When Cr on Zn's site in zinc-blende ZnS (space group F-43m) (in its lowest form at each charge) is calculated with r2SCAN meta-GGA (remark: not checked against measurements), the P$_{min}$ (q = +1, E$_{F}$ at VBM), lowest principal value of the elastic dipole tensor P$_{ij}$ (P > 0 for expansion) is 0.2 eV, the P$_{2}$ (principal elastic dipole components ordered P$_{1}$ ≤ P$_{2}$ ≤ P$_{3}$, positive = expansive), q = +1, E$_{F}$ = E$_{VBM}$ is 0.5 eV and the largest elastic dipole eigenvalue at charge +1, Fermi energy at the valence-band maximum (positive if the lattice expands) is 4.8 eV.